Simulation summary

Calculations on a parallel bilayer of CdI2-type ZnBr2 midway between AbC AbC and AbC BcA stacking (sites lettered from the bottom, anions in capitals) with HSE06-D3(BJ) on r2SCAN+rVV10 geometries (remark: not checked against measurements; sensitive to the layer spacing, which this method didn't relax) yield a ΔE relative to AbC AbC stacking of 14.01 meV per unit cell. With r2SCAN+rVV10, we obtain for a parallel bilayer of MgCl2 on SnS2 midway between AbC AbC and AbC BcA stacking (sites lettered from the bottom, anions in capitals, strained to a common lattice) (remark: not checked against measurements) a ΔE relative to AbC AbC stacking of 11.04 meV per unit cell, an interlayer distance between facing atomic planes of 3.252 Å and an out-of-plane potential difference (top minus bottom, in vacuum) of 74.4 mV. With rev-vdW-DF2, we obtain for a bilayer of HfSSe (Se-Hf-S from the bottom) on ZrS2 in AbC BcA stacking (sites lettered from the bottom, anions in capitals, strained to a common lattice) (remark: not checked against measurements; sensitive to the choice of valence shells) a ΔE relative to AbC AbC stacking of 30.12 meV per unit cell and an interlayer distance between facing atomic planes of 3.126 Å. With HSE06-D3(BJ) on r2SCAN+rVV10 geometries, we obtain for a bilayer of BiTeBr (Br-Bi-Te from the bottom) on BiTeBr (Te-Bi-Br from the bottom) in AbC CaB stacking (sites lettered from the bottom, anions in capitals) (remark: not checked against measurements; sensitive to the layer spacing, which this method didn't relax) a ΔE relative to AbC AbC stacking of 112.74 meV per unit cell. With r2SCAN+rVV10, we obtain for an upper-layer-shifted PtSSe/PtSe$_{2}$ bilayer, 5/12 of the long diagonal from AbC CaB, with PtSSe on top ordered S-Pt-Se from the bottom (sites lettered from the bottom, anions in capitals, strained to a common lattice, AbC AbC is at 1/3) (remark: not checked against measurements) a ΔE relative to AbC AbC stacking of 23.96 meV per unit cell, an interlayer distance between facing atomic planes of 2.899 Å and an out-of-plane potential difference (top minus bottom, in vacuum) of 509.1 mV. With rev-vdW-DF2, we obtain for a ZrSSe (S-Zr-Se from the bottom) on HfSe$_{2}$ bilayer in AbC BcA stacking (sites lettered from the bottom, anions in capitals, strained to a common lattice) (remark: not checked against measurements; sensitive to the choice of valence shells) a ΔE relative to AbC AbC stacking of 30.90 meV per unit cell and an interlayer distance between facing atomic planes of 3.126 Å. Calculations on a bilayer of ZrSSe (S-Zr-Se from the bottom) on ZrS$_{2}$ in AbC CaB stacking (sites lettered from the bottom, anions in capitals, strained to a common lattice) with r2SCAN+rVV10 (remark: not checked against measurements) yield a ΔE relative to AbC AbC stacking of 74.09 meV per unit cell, an interlayer distance between facing atomic planes of 3.560 Å and an out-of-plane potential difference (top minus bottom, in vacuum) of -51.7 mV. With rev-vdW-DF2, we obtain for a bilayer of SnSSe (S-Sn-Se from the bottom) on PtSe2 midway between AbC AbC and AbC BcA stacking (sites lettered from the bottom, anions in capitals, strained to a common lattice) (remark: not checked against measurements; sensitive to the choice of valence shells) a ΔE relative to AbC AbC stacking of 34.69 meV per unit cell and an interlayer distance between facing atomic planes of 2.968 Å. Calculations on a bilayer of BiTeCl (Te-Bi-Cl from the bottom) in AbC BcA stacking (sites lettered from the bottom, anions in capitals) with rev-vdW-DF2 (remark: not checked against measurements; sensitive to the choice of valence shells) yield a ΔE relative to AbC AbC stacking of 7.31 meV per unit cell and an interlayer distance between facing atomic planes of 3.034 Å. With DFT-LDA, we obtain for a bilayer of SnSSe (Se-Sn-S from the bottom) on SnS$_{2}$ in AbC CaB stacking (sites lettered from the bottom, anions in capitals, strained to a common lattice) (remark: not checked against measurements) a ΔE relative to AbC AbC stacking of 83.87 meV per unit cell, an interlayer distance between facing atomic planes of 3.654 Å and an out-of-plane potential difference (top minus bottom, in vacuum) of -310.3 mV. With rev-vdW-DF2, we obtain for ZrSSe on SnSe$_{2}$ with the Se plane at the interface (Se-Zr-S upward), midway between AbC AbC and AbC BcA stacking (sites lettered from the bottom, anions in capitals, strained to a common lattice) (remark: not checked against measurements; sensitive to the choice of valence shells) a ΔE relative to AbC AbC stacking of 25.86 meV per unit cell and an interlayer distance between facing atomic planes of 3.127 Å. Calculations on a parallel bilayer of CdI2-type ZnBr2 on ZrSe2 in AbC CaB stacking (sites lettered from the bottom, anions in capitals, strained to a common lattice) with rev-vdW-DF2 (remark: not checked against measurements; sensitive to the choice of valence shells) yield a ΔE relative to AbC AbC stacking of 68.61 meV per unit cell and an interlayer distance between facing atomic planes of 3.721 Å. Calculations on a PtSSe (S-Pt-Se from the bottom) on PtS$_{2}$ bilayer in AbC BcA stacking (sites lettered from the bottom, anions in capitals, strained to a common lattice) with rev-vdW-DF2 (remark: not checked against measurements; sensitive to the choice of valence shells) yield a ΔE relative to AbC AbC stacking of 65.78 meV per unit cell and an interlayer distance between facing atomic planes of 2.967 Å.